DFT results

formula  space group  method  enthalpy of formation [eV per atom]
HgBe5S3Se3  P3m1  PET-OMat-S+D3(BJ) (machine-learned potential)  -0.74